The (101) surface of Ta4Ir5Zn (space group P4/mmm) (11.4 Å film) was studied in PBEsol, where its surface energy per unit area equals 3.07 J/m^2.
Within r2SCAN+D3(BJ), the (110) face of MgYPdAg (space group #216) (film thickness 7.2 Å) is found to have a surface energy per unit area of 1.25 J/m^2.
Within MEAM (force field), the (110) face of MnFe₃Ni₂ (space group #99) (film thickness 4.0 Å) is found to have a surface energy per unit area of 1.89 J/m^2.
The (11-20) face of ZrNiGe (space group #186) (film thickness 4.1 Å) was studied in SevenNet-0 (machine-learned potential), where its surface energy per unit area equals 1.82 J/m^2.
Within PBEsol, the (001) face of AgCuF₃ (space group #62) (film thickness 5.5 Å) is found to have a surface energy per unit area of 0.25 J/m^2.
Within PET-MAD-S 1.6 (machine-learned potential), the (100) face of SrRhGa (space group #129) (film thickness 17.4 Å) is found to have a surface energy per unit area of 0.97 J/m^2.
Within HSE06, the (101) face of ScCuOS (space group #129) (film thickness 16.5 Å) (remark: doubtful: it includes the strain energy of another functional's geometry) is found to have a surface energy per unit area of 0.05 J/m^2.
Within PET-MAD-S 1.6 (machine-learned potential), the (11-20) face of Hf₂GeN (space group #194) (film thickness 8.0 Å) is found to have a surface energy per unit area of 1.96 J/m^2.
Within MACE-MPA-0 (machine-learned potential), the (0001) face of CoNi₂Al₂ (space group #166) (film thickness 9.7 Å) is found to have a surface energy per unit area of 2.25 J/m^2.
Within r2SCAN, the (11-20) face of CaMgCu₂P₂ (space group #164) (film thickness 5.9 Å) is found to have a surface energy per unit area of 1.16 J/m^2.
The (110) face of NbNi₂Al (space group #123) (film thickness 5.9 Å) was studied in HSE06 (remark: doubtful: it includes the strain energy of another functional's geometry), where its surface energy per unit area equals 2.12 J/m^2.
Within r2SCAN, the (10-10) surface of TiNb2Zn6 (space group P6/mmm) (12.6 Å film) is found to have a surface energy per unit area of 1.83 J/m^2.
Within PET-OMat-S (machine-learned potential), the (110) surface of RuPt2Ni2Al5 (space group P4mm) (4.2 Å film) is found to have a surface energy per unit area of 1.47 J/m^2.
Within rev-vdW-DF2, the (11-20) face of SrRuGe₃ (space group #194) (film thickness 9.2 Å) (remark: doubtful: it includes the strain energy of another functional's geometry) is found to have a surface energy per unit area of 1.14 J/m^2.
The (001) face of Ce₂Ni₂Sn (space group #71) (film thickness 7.7 Å) was studied in PBEsol, where its surface energy per unit area equals 1.34 J/m^2.
The (010) surface of Ca3Pd (space group Pnma) (9.6 Å film) was studied in PBEsol, where its surface energy per unit area equals 0.57 J/m^2.